DFT results

Calculations on Ti in place of one Ta atom 0.9 Å below the N-terminated ε-TaN(10-11) surface with rev-vdW-DF2 yield a height of Ti above the clean surface's top atoms of -0.91 Å, a displacement of Ti from the lattice site of 0.04 Å, a distance from Ti to the nearest N of 1.96 Å, a distance from Ti to the nearest Ta of 2.82 Å, a Bader charge of Ti of 1.49 e and a largest displacement of a host atom of 0.04 Å.